According to DFT (r2SCAN), SrMnAuP in #129 (remark: metallic, and in good metals electrons carry most of the heat) has a K/G of 1.89, a longitudinal speed of sound of 3.73 km/s, a transverse sound velocity of 2.08 km/s, an average elastic wave velocity vm of 2.31 km/s, a Debye temperature of 247 K and a minimum phonon thermal conductivity of 0.56 W/m-K.

According to r2SCAN shifted to the HSE06 gap, AcAl₂AmO₆ in #138 has a calculated optical absorption onset relative to Eg of 0.39 eV, an optical absorption edge at 10 μm⁻¹ (direct transitions only) of 2.97 eV, a direct contribution to the absorption coefficient at 589 nm of 0.00 per μm and a maximum theoretical PV efficiency for a 0.5-micrometer-thick absorber (direct absorption only) of 5.0 %.